Computed values

Within GFN1-xTB (tight binding), SiGe (#160) ((0001) plane strained biaxially by -0.5%) is found to have a lowest optical phonon at the zone centre (negative if imaginary) of 68.43 cm⁻¹.